DFT results

When epsilon-CFe3 is calculated with r2SCAN, the reflectance at 450 nm is 53 %, the reflectance at 550 nm is 53 %, the reflectance at 633 nm is 54 % and the reflectance at 650 nm is 53 %.
When TiTaN (P3m1) is calculated with r2SCAN, the reflectance at 450 nm is 49 %, the reflectance at 550 nm is 52 %, the reflectance at 633 nm is 51 % and the reflectance at 650 nm is 51 %.